Compound; Symmetry; System; experiment; Theory; Remark; Result
CdBr2; Fm-3m; -; CdBr2 (R-3m): formation enthalpy = -75.8 kcal/mol (298 K); r2SCAN meta-GGA; -; formation energy -0.87 eV per atom
Hg3ZnSeTe3; Cm; -; -; r2SCAN meta-GGA; -; bulk modulus 44 GPa
SrGeSb2O8; C2/m; -; -; r²SCAN+D3(BJ)-ATM; -; electron effective mass 0.39 electron masses
SnBrI3; P2_1; at a pressure of 1 GPa; -; HSE06+D3(BJ); -; volume 37.9 Å³ per atom
Au3As; Pm-3m; -; -; HSE06 hybrid DFT; -; formation energy 0.29 eV per atom
Zr2WGe2Si4; C222; -; -; DFT (PBEsol); -; volume 15.6 Å³ per atom
MgCuAl4; C2/m; same cell size and shape as MgAgAl4; -; EAM (force field); -; lowest optical phonon at the zone centre (negative if imaginary) 65.15 cm⁻¹
ScAgZnAl; F-43m; -; -; OFR2; -; formation energy -0.33 eV per atom
AlNbO4; Pnc2; -; -; SevenNet-0 (machine-learned potential); -; lowest optical phonon at the zone centre (negative if imaginary) 119.3 cm⁻¹
LaAuAl3; I4mm; -; -; BLYP; -; volume 22.4 Å³ per atom
HfZrSi2O8; I-4; (001) in-plane biaxial strain of -1.2%; -; optPBE-vdW; -; volume 9.9 Å³ per atom
ordered CdSe0.75S0.25; Amm2; -; -; HSE06 hybrid DFT; doubtful: it includes the strain energy of another functional's geometry; energy of mixing from CdS and CdSe in the P42/mnm structure 4.754 meV/atom